Simulation summary

As2 C1 K2 (I4/mmm) | GGA-PBEsol (remark: doubtful) | c 9.331 Å
Bi2 Cs2 Lu2 S1 (I4/mmm), +0.8% strain applied along the [100] axis | r2SCAN meta-GGA | c 19.81 Å | mass per unit volume 6.619 g/cc | average nearest-neighbor distance 3.072 Å | shortest center-to-vertex distance in the S coordination polyhedron 2.585 Å | maximum first-shell S–neighbour separation r_max 2.610 Å | strain averaged over the two transverse directions -0.154 %
Ag2 Al1 Cl6 Na1 (R3), biaxial ε_∥ = +0.8%, (10-10) plane | r2SCAN meta-GGA | c 17.47 Å | mass per unit volume 3.549 g/cc | average nearest-neighbor distance 2.429 Å | shortest center-to-vertex distance in the Ag coordination polyhedron 2.604 Å | maximum first-shell Ag–neighbour separation r_max 3.025 Å | out-of-plane strain ε_⊥ for the (10-10) orientation -0.797 %
Ag1 Ir2 Zn5 (I4/mmm), +0.5% strain applied along the [100] axis | r2SCAN meta-GGA | c 7.379 Å | mass per unit volume 12.08 g/cc | average nearest-neighbor distance 2.687 Å | shortest center-to-vertex distance in the Ir coordination polyhedron 2.687 Å | maximum first-shell Ir–neighbour separation r_max 2.769 Å | strain averaged over the two transverse directions -0.170 %
Mo2 Ru1 Ti2 (I4/mmm), +1.2% strain applied along the [100] axis | r2SCAN meta-GGA | c 15.66 Å | mass per unit volume 8.428 g/cc | average nearest-neighbor distance 2.669 Å | shortest center-to-vertex distance in the Ru coordination polyhedron 2.678 Å | maximum first-shell Ru–neighbour separation r_max 2.678 Å | strain averaged over the two transverse directions -0.261 %
Cd3HgS4 (R3m), +1% biaxial strain in the (11-20) plane | r2SCAN meta-GGA | c 41.22 Å | mass per unit volume 5.343 g/cc | average nearest-neighbor distance 2.558 Å | shortest center-to-vertex distance in the Hg coordination polyhedron 2.569 Å | maximum first-shell Hg–neighbour separation r_max 2.576 Å | out-of-plane strain ε_⊥ for the (11-20) orientation -1.037 %
Hg1 Li2 S2 Sn1 Te2 (Fmm2) | r2SCAN meta-GGA (remark: doubtful: two programs disagree under PBEsol) | c 11.94 Å
Ag1 Na1 S4 Sn1 Zn1 (I-4), biaxial ε_∥ = +3%, (100) plane | HSE06 hybrid DFT | c 13.12 Å | mass per unit volume 3.787 g/cc | average nearest-neighbor distance 2.458 Å | shortest center-to-vertex distance in the Zn coordination polyhedron 2.379 Å | maximum first-shell Zn–neighbour separation r_max 2.381 Å | out-of-plane strain ε_⊥ for the (100) orientation -4.503 %
Se8 V1 W3 (P-6m2), biaxial ε_∥ = -0.8%, (10-10) plane | rev-vdW-DF2 | c 25.84 Å | mass per unit volume 8.404 g/cc | average nearest-neighbor distance 2.527 Å | shortest center-to-vertex distance in the V coordination polyhedron 2.484 Å | maximum first-shell V–neighbour separation r_max 2.490 Å | out-of-plane strain ε_⊥ for the (10-10) orientation 0.252 %
C2 Hf1 V2 (R-3m), +3% strain applied along the [11-20] axis | r2SCAN meta-GGA | c 21.40 Å | mass per unit volume 8.581 g/cc | average nearest-neighbor distance 2.074 Å | shortest center-to-vertex distance in the V coordination polyhedron 2.024 Å | maximum first-shell V–neighbour separation r_max 2.062 Å | strain averaged over the two transverse directions -0.626 %
Cl1 H1 Hf1 S1 (R3m) | r2SCAN+D3(BJ) (remark: doubtful) | c 19.22 Å
chalcopyrite AgGaS2 (I-42d), +1.6% biaxial strain in the (100) plane | HSE06 hybrid DFT | c 10.62 Å | mass per unit volume 4.571 g/cc | average nearest-neighbor distance 2.365 Å | shortest center-to-vertex distance in the Ag coordination polyhedron 2.573 Å | maximum first-shell Ag–neighbour separation r_max 2.579 Å | out-of-plane strain ε_⊥ for the (100) orientation -1.999 %; vs measured: unstrained AgGaS2 (I-42d): density = 4.702 g/cm³ (298 K); unstrained AgGaS2 (chalcopyrite, I-42d): a = 5.754, c = 10.3 Å
Na1 Se2 Tb1 (R-3m), biaxial ε_∥ = -1.5%, (11-20) plane | GGA-PBEsol | c 20.32 Å | mass per unit volume 5.729 g/cc | average nearest-neighbor distance 2.860 Å | shortest center-to-vertex distance in the Se coordination polyhedron 2.831 Å | maximum first-shell Se–neighbour separation r_max 2.992 Å | out-of-plane strain ε_⊥ for the (11-20) orientation 0.823 %; vs measured: unstrained Na1 Se2 Tb1 (α-NaFeO2 type, R-3m): a = 4.142, c = 20.8 Å (hexagonal axes)
Fe1 Ni4 Pt4 (I4/mmm), -1.6% strain applied along the [100] axis | GGA-PBEsol | c 3.758 Å | mass per unit volume 15.69 g/cc | average nearest-neighbor distance 2.483 Å | shortest center-to-vertex distance in the Ni coordination polyhedron 2.480 Å | maximum first-shell Ni–neighbour separation r_max 2.713 Å | strain averaged over the two transverse directions 0.488 %
Cr1 N1 (I4/mmm), -1% strain applied along the [100] axis | GGA-PBEsol | c 4.062 Å | mass per unit volume 6.522 g/cc | average nearest-neighbor distance 2.031 Å | shortest center-to-vertex distance in the Cr coordination polyhedron 2.031 Å | maximum first-shell Cr–neighbour separation r_max 2.034 Å | strain averaged over the two transverse directions 0.280 %; vs measured: unstrained Cr1 N1 (NaCl type, Fm-3m): density = 6.1 g/cm³ (X-ray density, X-ray powder diffraction)
Fe3B2 (P4/mbm) | GGA-PBEsol (remark: doubtful) | c 2.835 Å